Calculated properties

At the r2SCAN+U level, Cr3 Mg1 O24 S3 Se3 in P1, #1 shows an occupation n_2p per O atom of 4.9 and a normalized first moment of the occupied O 2p projected density of states about the VBM of -3.22 eV.